Computed values

Crystal; Space group; Case; Method; Remark; Result
vacuum-separated ZrO2 (010) slab containing 6 cation layers and constructed from the monoclinic structure (space group P21/c); -; each surface carrying 1 added NH3 per 27 Å²; r2SCAN on r2SCAN+rVV10 geometries; not checked against measurements; "surface energy per unit area (mean of both faces, relative to the crystal and free NH3 at 0 K) 1.01 J m⁻²; relative energy (references: bulk monoclinic P21/c and free NH3, 0 K) 280.4 meV per cation; [E(slab + n NH3) − E(bare slab) − n E(NH3)]/n -0.639 eV"
vacuum-separated Hf0.5Zr0.5O2 (-101) slab containing 8 cation layers and constructed from the monoclinic structure (space group P21/c); -; Hf/Zr alternating plane by plane, 1×2 in-plane cell, unpassivated; one-shot HSE06 on r2SCAN+rVV10 orbitals and geometries; not checked against measurements; "surface energy per unit area (mean of both faces) 1.41 J m⁻²; E − E(bulk monoclinic P21/c) 385.9 meV per cation"
isolated slab with 2 metal-atom layers built from bulk ferroelectric Pca21 HfO2 in the (111) orientation; -; polar c axis, F⁻ adsorption on the positive face and F-for-O substitution on the negative face, 1 of each per 45 Å² surface cell; PBEsol on r2SCAN+rVV10 geometries; not checked against measurements; "surface energy per unit area (mean of both faces, relative to the crystal and free HF and H2O at 0 K) 0.82 J m⁻²; energy above the monoclinic bulk (space group P21/c), with HF and H2O referenced to the free molecules at 0 K 635.9 meV per cation; energy of the uncleaved crystal above the bulk monoclinic phase (space group P21/c) 60.0 meV per cation; energy change relative to the clean slab per surface charge pair added, with HF uptake and H2O release (negative if favourable) -2.591 eV; vacuum-level shift on going from the negatively to the positively polarised face 0.58 eV"
unsupported (210) nanosheet of 16 cation layers taken from cubic rock-salt MgO (Fm-3m); -; 2×1 slab, coverage of 4 H2O per 39 Å² on each face; one-shot HSE06 on r2SCAN+rVV10 orbitals and geometries; the same calculation in r2SCAN+rVV10 missed its lab check; "surface energy per unit area (mean of both faces, relative to the crystal and free H2O at 0 K) -0.42 J m⁻²; [E(slab + n H2O) − E(bare slab) − n E(H2O)]/n -1.321 eV"
unsupported (001) slab of rutile TiO2 (space group P42/mnm) containing 10 cation layers; -; clean film held at -2% biaxial lattice strain; PBEsol on r2SCAN+rVV10 geometries; not checked against measurements; "surface energy per unit area (mean of both faces, relative to the equally strained crystal) 1.30 J m⁻²; absolute electrostatic potential energy difference between the vacuum regions on either side of the slab 0.08 eV"
unsupported ultrathin film of alpha-phase Al2O3 (corundum, R-3c) consisting of 12 cation layers parallel to (10-10); -; orientation given for a 4.8 × 4.8 × 13.0 Å bulk cell, each surface carrying 3 adsorbed HCl per 62 Å²; r2SCAN+rVV10; not checked against measurements; "surface energy per unit area (mean of both faces, relative to the crystal and free HCl at 0 K) 0.95 J m⁻²; E_rel (refs. bulk R-3c α phase and free HCl, 0 K) 152.0 meV per cation; [E(slab + n HCl) − E(bare slab) − n E(HCl)]/n -2.191 eV"
iridium silicide (IrSi); Pnma; (111) surface plane, outer planes as cut: Ir/Si/Ir/Si2 at depths of 0.0/0.8/1.1/1.2 Å, axes: 5.6 × 3.3 × 6.3 Å; optB88-vdW//rev-vdW-DF2; not checked against measurements; surface energy per unit area 1.99 J m⁻²